First-principles data

Task: estimate the PET-MAD-S 1.6 (machine-learned potential) result for tetragonal PbZnCu₂Se₄ (#121).
Answer: E_f -0.41 eV atom⁻¹

Task: estimate the PBEsol result for hexagonal Ni₆ZrSi₄ (#187).
Answer: E_f -0.75 eV atom⁻¹

Q: What does PBEsol give for Fr2CdTe2 (Ibam) (remark: doubtful)?
A: The direction-averaged hole mass mh (harmonic mean) is 1.013 mₑ.

Q: What does LDA give for NiAu4In (P4/mmm) (remark: doubtful)?
A: The density of states N(E) averaged over approximately EF ± 0.2 eV is 0.445 states/eV per atom.

Task: estimate the RS-DDH result for monoclinic MgSr₅O₆ (#12) (+3% biaxial (100) strain at constant perpendicular cell length).
Answer: calculated minimum direct band gap 5.541 eV

Q: What does HSE06 give for chalcopyrite CuBSe₂ (-3% uniaxial deformation along [001])?
A: The calculated electronic band gap is 2.21 eV.

Task: estimate the LDA result for monoclinic AlCoSi (#11) (at a pressure of 3 GPa) (remark: without LO-TO splitting).
Answer: maximum zone-center phonon frequency (no LO-TO splitting) 478 1/cm

Task: estimate the PBEsol result for rhombohedral BiLaMg₂O₆ (#148).
Answer: lowest ω_opt(Γ) (< 0 if imaginary) 92.04 1/cm, relative permittivity εr (electronic contribution, averaged over directions) 4.596, n∞ (orientational average) 2.144 and refractive index difference ne − no 0.118

Task: estimate the r2SCAN result for hexagonal Ag₅Sr (#191).
Answer: mass per unit volume 8.021 g/cm3, average nearest-neighbor distance 2.906 Å, lattice parameter a 5.709 Å, c-axis lattice parameter 4.597 Å and average Ag-site bond length (first coordination sphere) 2.837 Å
As measured, it has a density of 8.16 g/cm³ (hexagonal) and a = 5.68, c = 4.62 Å (D2d).

Q: What does PBEsol give for hexagonal SnAg₂Ba₂As (#187)?
A: The lowest ω_opt(Γ) (< 0 if imaginary) is 49.27 1/cm, the ρph(300 K) in the ab plane is 43.44 μΩ·cm, the phonon-limited resistivity along the c axis at room temperature is 2429 μΩ·cm, the electron-phonon mass enhancement parameter λ is 0.488 and the electron mean free path at room temperature is 9.076 nm.

Q: What does r2SCAN give for monoclinic Sc₂GeSe (#12)?
A: The lattice parameter a is 6.711 Å, the lattice constant b is 3.873 Å, the c-axis lattice parameter is 6.809 Å, the mass per unit volume is 4.798 g/cm3, the average nearest-neighbor distance is 2.729 Å and the average nearest-neighbor distance around Ge (CN = 6) is 2.704 Å.

Task: estimate the PBEsol result for Ga4GeSb2Te (I-42m).
Answer: G_VRH 30.41 GPa, Young's modulus (Voigt–Reuss–Hill average) 76.15 GPa, stiffness matrix element C11 79.31 GPa, stiffness matrix element C12 37.38 GPa, stiffness matrix element C13 36.73 GPa and stiffness matrix element C33 80.58 GPa

Q: What does vdW-DF3-opt1 give for monoclinic CdNa₂GeSe₂S₂ (#5)?
A: The calculated electronic band gap is 1.54 eV.

Task: estimate the MACE-MPA-0 (machine-learned potential) result for orthorhombic Sn₂MgP₂ (#36).
Answer: average volume per atom 25.4 A^3/atom

Task: estimate the HSE06 result for In2GaAlO6 (P-6m2) (at 20 GPa).
Answer: calculated electronic band gap 4.22 eV

Task: estimate the HSE06 result for rhombohedral Mo₃CrZrTa (#160).
Answer: average volume per atom 16.6 A^3/atom